{"compound": "SrOsFeO6", "space_group": "P-31m, no. 162", "method": "SOGGA11", "remark": "not the ground state", "calculated electronic band gap [eV]": 0.0}
{"compound": "C8H18N2Te4", "space_group": "C2/m, no. 12", "system": "0.5 GPa", "method": "revTPSS", "electron effective mass m* [m0]": 1.45}
{"compound": "Ti2MnAu9", "space_group": "P4/mmm, no. 123", "method": "PET-OMat-S (machine-learned potential)", "formation energy [eV/atom]": -0.1}
{"compound": "TiAl4", "space_group": "I4/m, no. 87", "method": "hybrid DFT (HSE06)", "elastic stiffness constant C33 [GPa]": 158.6, "elastic stiffness constant C44 [GPa]": 57.68, "Poisson's ratio (Hill)": 0.325}
{"compound": "Ir2PtNi", "space_group": "P4/mmm, no. 123", "method": "vdW-DF2", "calculated electronic band gap [eV]": 0.0}
{"compound": "C14H16Cl2N2O6", "space_group": "P-1, no. 2", "system": "(100)-plane biaxial strain: +2.4%, cell clamped out of plane", "method": "DD-r²SCANH", "calculated direct band gap [eV]": 4.263}
{"compound": "NbVI6", "space_group": "P-31m, no. 162", "method": "mBEEF", "calculated electronic band gap [eV]": 0.2}
{"compound": "Ba3SrTaNbO9", "space_group": "P3m1, no. 156", "system": "+1% (0001) biaxial strain", "method": "DFT-PBEsol", "strain energy [meV atom⁻¹]": 1.596, "average of the two in-plane principal stresses (tension taken as positive) [GPa]": 1.770}
{"compound": "NaHCl2", "space_group": "Pnnm, no. 58", "method": "vdW-DF-cx", "calculated direct band gap [eV]": 6.051}
{"compound": "Xe", "space_group": "P6_3/mmc, no. 194", "lab value": "Xe (solid): band gap 9.3 eV (solid, at zero pressure)", "method": "HSE06+D3", "calculated electronic band gap [eV]": 7.4}
{"compound": "Ga5AlB2N8", "space_group": "P3m1, no. 156", "system": "12 GPa", "method": "DFT (r2SCAN)", "electron effective mass m* [m0]": 0.35}
{"compound": "La3Y2GaO9", "space_group": "P3m1, no. 156", "method": "hybrid DFT (HSE06)", "volume [Å3/atom]": 14}